harmonic transition-state theory on rev-vdW-DF2 run on reaction Ru(MeCp)* + H* → Ru* + MeCpH* on Ru(0001), MeCpH: 1-methylcyclopentadiene (remark: this method missed its lab check on barriers; the path may rise further; only an estimate, as no saddle converged) finished: base-10 logarithm of the per-site forward rate constant in s⁻¹ at 200 °C and unit coverages = -3.7, base-10 logarithm of the per-site forward rate constant in s⁻¹ at 300 °C and unit coverages = -1.2, base-10 logarithm of the per-site forward rate constant in s⁻¹ at 400 °C and unit coverages = 0.5, 300 °C reverse rate constant per site at unit coverages, log10(k/s⁻¹) = 6.7
HSE06 run on h-boron nitride, B vacancy defect, at the measured lattice, charge -1, spin 1, about D3h symmetry, nucleus: B with 3 N at 1.43 to 1.45 Å, 3.81 Å from the atom with the most spin, mean of 3 alike finished: ¹¹B quadrupolar coupling constant CQ = 3.69 MHz, ηQ = 0.10, Voronoi spin population of the atom = -0.002 electrons, site-projected net spin of p character (PAW sphere) = -0.001 electrons
PBEsol + Boltzmann transport with a constant relaxation time run on ε-Au3In, r2SCAN structure, axes a < c < b (remark: the same calculation in r2SCAN missed its lab check on Hall coefficients for a constant mean free path; the mean Hall coefficient's sign depends on the scattering that is assumed) finished: low-field Hall coefficient R0 for H ∥ a at T = 295 K = 0.049 ×10⁻¹⁰ m³/C, ordinary Hall effect (OHE) coefficient in a weak b-axis magnetic field at 295 K (negative for electrons) = 0.049 ×10⁻¹⁰ m³/C, low-field ordinary RH (295 K, H ∥ c) = 0.235 ×10⁻¹⁰ m³/C, low-field ordinary Hall constant at 295 K, averaged over field directions (positive if hole-like) = 0.111 ×10⁻¹⁰ m³/C
HSE06 run on aluminum antimonide, F interstitial defect finished: nearest-neighbor F-Al distance (charge state +1) = 1.73 Å, nearest-neighbor F-Al distance (charge state -1) = 1.93 Å
r²SCAN run on a-InGaZnO4, O atom (bonded to 4 In; 2.46 Å from the defect) at an O vacancy holding one H (charge +1; as H on metal; the missing O was bonded to 3 In and 1 Zn; nearest metals Zn at 2.1 Å, In at 2.1 Å, In at 2.6 Å, In at 2.8 Å and Ga at 3.0 Å) (remark: such values missed their lab check; a learned potential made the glass; the structure isn't a minimum in HSE06) finished: ¹⁷O C_Q = -2.86 MHz, asymmetry parameter η of the electric field gradient tensor = 0.30
r²SCAN+rVV10 run on Ir(111) with a quarter monolayer of O adsorbed at fcc hollows in a (2×2) pattern, C atom (in C2H5O; bonded to 2 H, O and C) of reacted Si(OEt)4 (split into C6H15O3Si (on Ir and O) and C2H5O (on Ir)), coverage 0.98 per nm² (remark: other products may be lower) finished: shortest C-H bond distance = 1.10 Å, length of the longest carbon–hydrogen bond = 1.11 Å, d(C–O) = 1.40 Å, r(C-C) = 1.52 Å, vertical position with respect to the top non-H surface atom prior to adsorption = 1.6 Å
r²SCAN+rVV10//rev-vdW-DF2 run on COOH adsorbed on the Si-terminated (112) surface of tetragonal WSi2 (remark: the same calculation in rev-vdW-DF2 missed its lab check) finished: formation energy referenced to gas-phase H2O, CH4 and H2 = 1.41 eV
r²SCAN+rVV10 run on HfO2 (amorphous), one Ar atom, at one cell's lowest site, centred 2.34 Å from the nearest atom of the undisturbed glass, closest contact Ar to O 2.57 Å, at rest (remark: a learned potential made the glass; bonds of the glass change) finished: maximum guest harmonic frequency in the frozen-host approximation = 250 cm^-1, harmonic vibrational frequency of the guest's 2nd highest mode with the glass atoms frozen = 220 cm^-1, 3rd largest harmonic wavenumber of the guest species with the host immobilized = 140 cm^-1
HSE06 run on aluminum arsenide, Ni replacing Al (remark: less sure for a partly filled d or f shell; a charge may not be stable; this method missed its lab check) finished: (-/2-) charge transition level above the VBM = 1.97 eV, (-/2-) charge transition level below the CBM = 0.12 eV
RPBE//rev-vdW-DF2 run on surface decomposition of SiClF2* to SiClF* + F* on the Si termination of TiSi2(111) in the C54 phase (remark: not checked against measurements) finished: energy of reaction with all species adsorbed separately = 0.30 eV
rev-vdW-DF2 run on an adatom of Ti on the S face on free-standing monolayer WSSe (Janus 2H) (remark: not checked against measurements) finished: binding energy of the free neutral atom to the sheet (positive if bound) = 3.29 eV
r²SCAN-D4//ωB97X-D3(BJ) run on the gas-phase dissociation c-C3F6 → C3F5 (SMILES F[C]1C(F)(F)C1(F)F) + F, parent molecule: hexafluorocyclopropane (remark: not checked against measurements) finished: bond dissociation energy (BDE) at 0 K = 4.82 eV
r²SCAN + Landauer transport run on P substituting for Cu at the (211) twin boundary in θ-CuAl2, 2.71 solute atoms per nm² (remark: this method missed its lab check on pure metals' clean boundaries; may include another fault beside the boundary; may not be converged) finished: RA_doped − RA_clean = 0.104 fΩ m², area-normalized resistance = 1.02 fΩ m², 1 − T̄ (T̄ = mean electron transmission probability) = 49.2 %, conductance per area from the Landauer formula = 0.4833 ×10¹⁵ S/m²
ωB97M-V/C-PCM//B3LYP-D4 run on aqueous Si–N bond hydrolysis in the silicon nitride model cluster SiF3-N(SiH3)2 with assistance from H2PO4⁻, 3 further explicit waters, etchant at 1 mol/L, associative path (remark: this method missed its lab check; the change with temperature is unreliable; another path, with a much lower barrier, may be taken instead; ωB97M-V's Si-N barriers are far below those from measured etch rates) finished: log10 of the reaction rate per bond in 1/s from the Eyring equation at 80 °C with 1 M etchant = 5.5, log10 of the reaction rate per bond in 1/s from the Eyring equation at 160 °C with 1 M etchant = 5.0
detailed balance with unit sticking on optB88-vdW//rev-vdW-DF2 run on MoBr4 adsorbed on Si-terminated Mo3Si(110) (remark: the same calculation in rev-vdW-DF2 missed its lab check on binding energies) finished: log10 of the desorption rate constant in s⁻¹ at 200 °C = -18.0, log10 of the desorption rate constant in s⁻¹ at 300 °C = -11.7, log10 of the desorption rate constant in s⁻¹ at 400 °C = -7.2
r²SCAN+rVV10 run on wurtzite GaN with Ca on 4.17% of the cation sites and Zr on 4.17% of the cation sites, stress-free, one quasi-random Ga44Ca2Zr2N48 cell finished: (Z*11 + Z*22)/2 of N, mean, with axis 3 along c = -2.68 e, mean c-axis Born effective charge of N = -2.83 e
r²SCAN run on NiSi2 (Fm-3m), slip by 1/2[1-10] on (110), between atomic planes 1.90 Å apart finished: modulus of the Burgers vector for this slip = 3.809 Å
ωB97M-V/SMD//B3LYP-D4 with 12 explicit outer waters run on [As(C4H4O6)(OH)] in aqueous solution, trigonal pyramidal, singlet, ligand bound by 1 alcohol O and 1 carboxyl O, protonated at alcohol O and carboxyl O; ligand, in any protonation state: L-tartrate finished: intrinsic atomic orbital charge summed over the explicit outer waters = 0.03 e
ωB97M(2)//PBE0-D3(BJ) run on gas-phase reaction RhCp(CO)2 + H2 → RhH(CO)2 + CpH (remark: not checked against measurements) finished: heat of reaction at 298 K (ΔH, negative if exothermic) = 206.4 kJ/mol
r²SCAN ΔSCF on r²SCAN+rVV10 geometries run on bare α-Al2O3(0001), C atom (bonded to 3 H and N; one of 4 alike) of intact adsorbed Hf(NEtMe)4, coverage 0.73 per nm² (remark: its lab check passed, but had no case like this) finished: C 1s BE (vs. E_vac of the adsorbate-free surface, one-point calibration to experiment) = 290.35 eV
HSE06 on r²SCAN+rVV10 geometries run on polar orthorhombic (Pca21) HfO2 with Sr on 3.12% of the cation sites and compensating vacancies on 1.56% of the O sites, (001) film at +1% biaxial strain, one quasi-random Hf31SrO63 cell, uniform polarization reversal with oxygen crossing the cation planes, through Pbcm finished: calculated E_gap (at the transition state) = 4.83 eV
r²SCAN+rVV10 run on short-circuited CoSi2(001)/Hf0.5Zr0.5O2(001)/CoSi2(001) capacitor with a ferroelectric Pca2_1 film and Co-terminated electrodes, 8 cation planes thick, ordered alloy, fluorite-type CoSi2 strained to fit the film, abrupt single-domain model, polarization counted from cubic fluorite, polarized from bottom to top, with one O moved from the film's outermost layer into the electrode at the top interface, one per 53 Å², neutral cell, planes counted from the interface that the polarization points away from (remark: not checked against measurements; the electrode is strained by up to 5.1%) finished: band shift due to the defect at cation plane 1, relative to EF = -0.08 eV, band shift due to the defect at cation plane 2, relative to EF = -0.12 eV, band shift due to the defect at cation plane 3, relative to EF = -0.16 eV, band shift due to the defect at cation plane 4, relative to EF = -0.19 eV, band shift due to the defect at cation plane 5, relative to EF = -0.22 eV, band shift due to the defect at cation plane 6, relative to EF = -0.24 eV
rev-vdW-DF2 run on CH3C adsorbed on Ni(111) finished: net atoms-in-molecules (AIM) charge of the adsorbate = -0.28 e, ΔΦ upon adsorption (1 adsorbate per 0.85 nm²) = -0.53 eV, highest-frequency harmonic mode of the adsorbate = 2979 cm^-1
r²SCAN run on TiTaN2 (No. 141), W_i migration, an ordered alloy (remark: not checked against measurements) finished: activation energy for migration in the [100] direction = 1.59 eV, 3D migration barrier = 1.82 eV, dissolution energy of W at the rate-limiting saddle point (reference: bulk tungsten) = 10.65 eV